First-principles data

| crystal | space group | case | method | strain normal to the shear plane at 1.4% shear strain [%] | strain normal to the shear plane at 3.5% shear strain [%] | strain normal to the shear plane at 7% shear strain [%] | strain normal to the shear plane at 10.5% shear strain [%] | strain normal to the shear plane at 14% shear strain [%] | strain normal to the shear plane at 17.5% shear strain [%] |
|---|---|---|---|---|---|---|---|---|---|
| cubic wolfram | Pm-3n, No. 223 | A15 structure, in shear on (001) along [010], other stresses relaxed | r2SCAN meta-GGA | 0.0 | 0.0 | 0.1 | 0.2 | 0.4 | 0.6 |